## Ni3Fe2 (space group No. 164)
WC results
average DOS within approximately ±0.2 eV of the Fermi level: 1.166 states/eV per atom
spin polarization P close to the Fermi level: -62.59 %
largest single-site spin moment (m_max): 2.519 μB

## Ge2ZrTiO6 (space group No. 107)
DFT-PBE results
remark: doubtful: it relaxed to a cell whose proportions differ from the given one's by over 8%
lowest q = 0 optical phonon frequency ν_opt (minus sign if imaginary): -168.0 1/cm

## ZnO (space group No. 216)
PET-OMAD-S (machine-learned potential) results
energy relative to wurtzite: 5.52 meV atom⁻¹

## ordered Sc0.5In0.5N (space group No. 166), biaxial ε_∥ = +2%, (0001) plane
DFT-PBE results
energy relative to the unstrained structure: 12.19 meV atom⁻¹
average in-plane stress (tensile positive): 7.651 GPa

## SrMgS2 (space group P4/mmm)
DFT (LDA) results
computed minimum vertical band gap: 1.564 eV

## LuTaS2Se2, sheet
DFT-PBEsol results
remark: doubtful
workfunction: 5.72 eV

## NiIrSr2O6 (space group No. 87), 8 GPa
DFT-PBE results
atomic volume: 11.8 Å3/atom

## Al2NP (space group No. 156)
DFT-HSE06 results
computed minimum vertical band gap: 0.180 eV

## ordered GeS0.25Se0.75 (space group No. 6), 2 GPa
rev-vdW-DF2 results
remark: doubtful
harmonic average of the effective mass of holes over crystal directions: 0.391 m_e

## In4Sb3P (space group P-43m)
DFT-PBEsol results
remark: without LO-TO splitting
highest optical phonon frequency at Γ: 278 1/cm

## ZnCl2, sheet
DFT-PBEsol results
mean nearest-neighbour distance: 2.445 angstrom
thickness d from the bottommost to the topmost atom: 2.722 angstrom
lattice constant a: 3.519 angstrom
avg. NN distance at the Zn site (6 neighbors): 2.445 angstrom

## In3Ga5Se8, sheet, +2% biaxial strain in its plane
DFT (LDA) results
harmonic average of the effective mass of holes over crystal directions: 2.977 m_e
energy relative to the unstrained structure: 6.380 meV atom⁻¹
mean in-plane 2D stress (positive = tensile): 1.640 N/m

## TiMoS4 (space group P-6m2)
GFN1-xTB (tight binding) results
remark: doubtful: it relaxed to a cell whose proportions differ from the given one's by over 8%; without LO-TO splitting
highest optical phonon frequency at Γ: 396 1/cm

## AuAlMo2O8 (space group P2)
PET-MAD-S 1.6 (machine-learned potential) results
atomic volume: 11.2 Å3/atom

## MnPTe3, sheet
DFT-PBEsol results
average DOS within approximately ±0.2 eV of the Fermi level: 0.725 states/eV per atom
spin polarization P close to the Fermi level: -46.08 %
largest single-site spin moment (m_max): 1.819 μB

## SnMgN2 (space group No. 160), in the unit cell of MgGeN2
DFT-PBE results
lowest q = 0 optical phonon frequency ν_opt (minus sign if imaginary): 82.71 1/cm